wurtzite AlN (P6_3mc, No. 186), Ga_Al-C_N complex, charge +1, spin 1, about C1 symmetry, nucleus: Al with 3 N at 1.85 to 1.86 Å and 1 C at 2.09 Å, 2.09 Å from the atom with the most spin by r2SCAN on HSE06 geometries (remark: the isotropic part lacks core polarization) -> ²⁷Al Fermi contact coupling A_iso -2.26 MHz, ²⁷Al anisotropic hyperfine constant b (A∥ = a + 2b) 7.65 MHz
α-Al2O3 (R-3c, No. 167), Cl_O-C_Al complex, charge +1, spin 1/2, about C1 symmetry, nucleus: Al with 6 O at 1.83 to 1.97 Å, 2.71 Å from the atom with the most spin by HSE06 hybrid DFT (remark: the isotropic part lacks core polarization) -> ²⁷Al Fermi contact coupling A_iso 38.1 MHz, ²⁷Al anisotropic hyperfine constant b (A∥ = a + 2b) 2.48 MHz